First-principles data

Crystal; Space group; Theory; net spin moment [μB/atom]
Y2AuGe2; C2/m; r2SCAN; 0.1
RaEuHfSnO6; F-43m; r2SCAN; 0.7
Cu3Mo2O8(OH)2; P21/c; r2SCAN; 0.1
Ce2YN3; Immm; r2SCAN; 0.2
CaCoF4; I4_1/a; r2SCAN+U; 0.0
CsCrP2Se3S4; C2; r2SCAN+rVV10; 0.0
CrPd15In4; P4/mmm; r2SCAN; 0.0
CaTiRh; P4/nmm; r2SCAN; 0.0